{"compound": "clean Pt(111)", "system": "reaction ZnEt* → Zn* + Et* (further dissociation; following ZnEt2 → ZnEt* + Et*; the grafted Zn is bonded to three Pt of the surface), 1.07 nm² cell", "method": "r²SCAN+rVV10", "remark": "its electronic state is in doubt", "TS bond length of the Zn–C bond that is cleaved [Å]": 2.08, "ν_i(TS), lower bound [cm-1]": 200}